DFT results

vacuum-separated Hf$_{0.5}$Zr$_{0.5}$O$_2$ (001) slab containing 6 cation planes and constructed from the tetragonal structure (space group P42/nmc), cations ordered in alternating Hf and Zr planes, 2 HCl added to each face of the 26 Å² surface cell, Miller indices for a 3.6 × 3.6 × 5.2 Å cell
functional: PBEsol on r2SCAN+rVV10 geometries
remark: not checked against measurements; the bare film is only metastable
mean HCl uptake energy per molecule, relative to the adsorbate-free film (negative if downhill): -1.271 eV

hydroxylated (0001) surface of hexagonal La$_2$O$_3$ with 10.0 OH groups per square nanometer, gain peak (mostly the umbrella of CH3 bonded to Si) in the infrared difference spectrum (after less before, reacting groups only, field normal to the surface, 20 cm-1 line width) of the step O-H* + SiMe3(NMe2) → O-SiMe3* + HNMe2, cell area 1.2 nm²
functional: r2SCAN+rVV10
remark: such values missed their lab check in r2SCAN+rVV10; one of several forms of this termination; the product may have lower forms
harmonic frequency ω: 1264 cm^-1

HfSiO4 (I41/amd), Sn on Hf's site, charge -1, spin 1/2, about D2d symmetry, nucleus: O with 1 Si at 1.62 Å and 2 Hf at 2.08 to 2.32 Å, 4.59 Å from the atom with the most spin, mean of 4 alike
functional: PBEsol on HSE06 geometries
remark: this charge is never the stable one
¹⁷O isotropic hyperfine coupling constant: -10.9 MHz
¹⁷O anisotropic hfi parameter (A∥ − a)/2: -1.51 MHz
quadrupolar coupling constant χ of oxygen-17: -2.58 MHz
integrated spin magnetization in the atom's Voronoi volume: 0.010 electrons

NiSi(010) surface step SiI$_3$CH$_2$CHCH$_2$(ad) → SiI$_2$CH$_2$CHCH$_2$(ad) + I(ad) (Ni/Si-terminated, cell edges b < a < c)
functional: RPBE//rev-vdW-DF2
activation energy from the adsorbed reactant: 0.26 eV
apparent activation energy relative to the gas-phase reactant: -0.28 eV

indium phosphide (InP), S–H complex (S$_{\mathrm{P}}$–H$_{\mathrm{i}}$), lowest-energy configuration for each charge state
functional: DFT (r2SCAN)
defect relaxation volume for q = 0: 5.7 Å3
dE_f/dε for biaxial strain in the (001) plane, tension positive, q = 0: -22 meV/%
minimum ∂E$_{form}$/∂ε over orientations, uniaxial tension along [110] with lateral relaxation, charge state 0: -14 meV/%
dE_f/dε for uniaxial stress ∥ [110] (ε > 0 in tension, q = 0, max. over orientations): -8 meV/%

amorphous ternary oxide containing indium and gallium in a mole ratio of 1 to 1, Ga atom (bonded to 4 O; 2.35 Å from the defect) at an O vacancy (charge +2; the missing O was bonded to 1 In and 2 Ga; nearest metals Ga at 2.1 Å, In at 2.3 Å, Ga at 2.4 Å, Ga at 3.0 Å and In at 3.5 Å)
functional: HSE06 on r2SCAN geometries
remark: such values missed their lab check; a learned potential made the glass
⁷¹Ga QCC (C_Q): 13.4 MHz

Al(N(CH3)2)3 adsorbed on Al/Ru-terminated RuAl(110)
functional: rev-vdW-DF2
closest Al(ads)–Ru(surf) contact: 2.66 Å
shortest Al-Al bond length at the adsorbate/surface interface: 2.73 Å
closest N(ads)–Ru(surf) contact: 2.27 Å
closest H(ads)–Ru(surf) contact: 2.00 Å
r$_{max}$(Al–N), adsorbate-internal bonds: 1.93 Å
r$_{max}$(C–N), adsorbate-internal bonds: 1.48 Å

pristine (010) surface of β-Ga$_2$O$_3$, ordered monolayer of the phosphonic acid C8H19O3P (R-PO(OH)2 → RPO3H* + H*, R = octyl, H* on a surface anion)
functional: r2SCAN+rVV10 on rev-vdW-DF2 geometries
remark: this kind of calculation missed its lab check; at one density or more, protons moved, so the layer isn't quite the equation's product; at one density or more, includes a rearrangement of the surface
surface density that minimises the energy per adsorbed molecule (1.46, 2.91 and 4.37 compared): 1.46 molecules/nm²

amorphous In-Ga-Zn oxide (In:Ga:Zn = 2:1:2), random atom, defect-free
functional: HSE06 ΔSCF on r2SCAN geometries
remark: not checked against measurements; a learned potential made the glass
Ga 2p ⟨ΔE$_b$⟩ over 14 sites (zero at the mean Ga binding energy of the film without defects): -0.05 eV
Ga 2p core-level binding energy shift relative to the Ga average in the defect-free film (minimum over 14 sites): -0.41 eV
maximum ΔE$_B$(Ga 2p) over 14 sites, referenced to the mean for Ga in the defect-free film: 0.30 eV
1σ of the Ga 2p CLS (N = 14 sites): 0.20 eV
mean Ga 2p core-level binding-energy shift over the 10 sites bonded to 4 O (relative to the Ga mean in the defect-free film): -0.01 eV
mean Ga 2p core-level binding-energy shift over the 4 sites bonded to 5 O (relative to the Ga mean in the defect-free film): -0.14 eV

interstitially incorporated Sn in amorphous Zr$_2$Al$_2$O$_7$, averaged over cells with only the lowest-energy site of each counted
functional: r2SCAN+rVV10 on r2SCAN geometries
remark: not checked against measurements; a learned potential made the glass
(+2/+4) charge transition level above the VBM: 1.91 eV

hexafluorobutadiene adsorbed on bare GaAs(110), molecular adsorbate, areal density 0.74 nm⁻²
functional: r2SCAN+rVV10
shortest bond length between an C atom of the adsorbate and an Ga atom of the surface: 2.05 Å
shortest bond length between an C atom of the adsorbate and an As atom of the surface: 2.00 Å
largest C-C bond length change upon adsorption: 0.178 Å
largest change in d(C–F) from the free to the adsorbed molecule: 0.083 Å

baddeleyite-type hafnium oxide, Si–Ti complex (Si$_{\mathrm{Hf}}$–Ti$_{\mathrm{Hf}}$), charge -1, spin 1/2, about C1 symmetry, nucleus: Hf with 7 O at 2.05 to 2.25 Å, 3.33 Å from the atom with the most spin
functional: hybrid DFT (HSE06)
remark: hardly checked against measurements for such a metal; the isotropic part lacks core polarization
smallest-magnitude principal value of the ¹⁷⁷Hf hyperfine tensor: 10.2 MHz
intermediate-magnitude principal value of the ¹⁷⁷Hf hyperfine tensor: 10.8 MHz
¹⁷⁷Hf HFC principal value A$_{ii}$ (greatest in magnitude): 11.2 MHz